* Y<sub>2</sub>Sc<sub>2</sub>Si<sub>2</sub>C [I4/mmm, no. 139]: r²SCAN V/N 21 Å3/atom
* Sc<sub>2</sub>AlO<sub>3</sub>(BO<sub>3</sub>) [C2/m, no. 12]: r²SCAN net magnetization 0.0 μB per atom
* NaSnIBr2 [Cc]: r²SCAN+rVV10 net magnetization 0.0 μB per atom
* Zn3Ga2Se6 [R3]: derived from HSE06 and from r²SCAN's bands fitted to HSE06's (with spin-orbit coupling) computed band gap in the presence of spin-orbit coupling 2.13 eV
* KWO<sub>2</sub>N [Pbcm, no. 57]: r²SCAN+rVV10 V/N 17 Å3/atom
* Zr<sub>2</sub>TaC<sub>3</sub> [P-3m1, no. 164]: r²SCAN formation energy per atom -0.9 eV atom⁻¹
* TlInSe<sub>2</sub> [R-3m, no. 166], temperature: 600, carriers: electrons, doping: 19: derived from strained cells' stresses (r²SCAN+rVV10) v<sub>L</sub> 3.3 km s⁻¹
* NaScS2 [R-3m]: r²SCAN minimum frequency of the Γ-point optical and cell-doubling zone-boundary phonons (r2SCAN) 65 cm-1
* Ac<sub>2</sub>SnTe<sub>4</sub>Se<sub>3</sub> [P2<sub>1</sub>/m, no. 11]: r²SCAN+rVV10 V/N 31 Å3/atom
* ordered CsBr<sub>0.75</sub>Cl<sub>2.25</sub> [Pm, no. 6]: r²SCAN+rVV10 V/N 34 Å3/atom
* CsBaRhH<sub>6</sub> [F-43m, no. 216]: r²SCAN with spin-orbit coupling valence-band-edge valley splitting calculated with r²SCAN 0.000 meV
* Au<sub>2</sub>SO<sub>4</sub> [C222, no. 21]: GGA-PBE ρ<sub>calc</sub> 5.74 g/cm3, E<sub>compound</sub> − E<sub>competing</sub> phases 119 meV atom⁻¹, atomisation energy per atom 3.70 eV atom⁻¹
* B2 ZrRu: r²SCAN Allen-Dynes logarithmic average frequency ω<sub>ln</sub> calculated with the r2SCAN functional 20.8 meV, λ<sub>ep</sub>⟨(ħω)²⟩ with the r²SCAN functional 77 meV²
* As8O11 [P1]: r²SCAN computed band gap 2.7 eV
* Ba<sub>2</sub>TaO<sub>3</sub>N [Immm, no. 71]: HSE computed smallest direct gap 1.87 eV, computed band gap in the presence of spin-orbit coupling 1.85 eV, ρ<sub>calc</sub> 7.62 g/cm3, E<sub>compound</sub> − E<sub>competing</sub> phases 42 meV atom⁻¹
* Y<sub>2</sub>Mg<sub>3</sub>Pd [P4/mmm, no. 123]: GGA-PBEsol V/N 24 Å3/atom
* Cs<sub>4</sub>SnSiP<sub>4</sub> [C2, no. 5]: DD-r²SCANH with spin-orbit coupling DD-r²SCANH E<sub>g</sub>(min. direct) − E<sub>g</sub>(fundamental) 0.42 eV
* La2Zn5Sn [Cmcm]: r²SCAN+rVV10 net magnetization 0.0 μB per atom
* PtCdSn [F-43m]: r²SCAN+rVV10 formation energy per atom -0.4 eV atom⁻¹
* CuGa<sub>5</sub>Ti<sub>2</sub>O<sub>12</sub> [Pbam, no. 55]: r²SCAN V/N 11 Å3/atom
* K<sub>2</sub>Ga<sub>2</sub>As<sub>2</sub>O<sub>7</sub> [P-3m1, no. 164]: DD-RSH-CAM with spin-orbit coupling computed band gap 7.3 eV
* Fe<sub>3</sub>Ni<sub>2</sub>B<sub>4</sub> [Immm, no. 71]: GGA-PBEsol average linear CTE at 300 K from full quasi-harmonic PBEsol calculations 7.3 ppm/°C, PBEsol thermal expansion mode cancellation ratio −α<sub>neg</sub>/α<sub>pos</sub> at 300 K 2 %
* KNa<sub>2</sub>BN<sub>2</sub> [I4/mmm, no. 139]: DD-RSH-CAM computed band gap 4.6 eV
* tetragonal scheelite BiVO4 [I41/a]: r²SCAN electronic dielectric constant 6.47, lowest optical phonon frequency at Γ 55 cm-1, frequency of the highest optical mode at the Γ point (LO–TO splitting included) 887 cm-1, average frequency ω<sub>avg</sub> of the polar lattice vibrations 81 cm-1
* CdNiO<sub>2</sub> [R-3m, no. 166]: r²SCAN+U max. atomic moment 1.70 μ_B, volume magnetization μ<sub>0M</sub> 0.00 T, energy change from FM to the most stable non-FM ordering -5 meV per magnetic atom
* FeOCl-type ZrNBr: derived from perturbation theory for the dielectric response (r²SCAN) greatest of the three principal refractive indices 2.50, max. principal BEC of Zr 6.34 e
* cubic Laves phase HfZn<sub>2</sub>: r²SCAN formation energy per atom -0.3 eV atom⁻¹
* CaCd2 [P63/mmc]: r²SCAN net magnetization 0.0 μB per atom
* Cs<sub>2</sub>Sn<sub>2</sub>S<sub>5</sub> [C2/c, no. 15]: r²SCAN+rVV10 with independent particles and HSE06's gap linear absorption coefficient at a wavelength of 589 nm 0.00 per μm
* ordered Na<sub>0.5</sub>Li<sub>0.5</sub>F [P-4m2, no. 115]: r²SCAN+rVV10 net magnetization 0.0 μB per atom
* ThMgGe [Pnma, no. 62]: r²SCAN ρ<sub>calc</sub> 7.66 g/cm3, E<sub>compound</sub> − E<sub>competing</sub> phases 89 meV atom⁻¹, atomisation energy per atom 4.40 eV atom⁻¹, N(E<sub>F</sub>) 0.36 per eV per atom
* YbIn2Se4 [Cccm]: r²SCAN+rVV10 net magnetization 0.0 μB per atom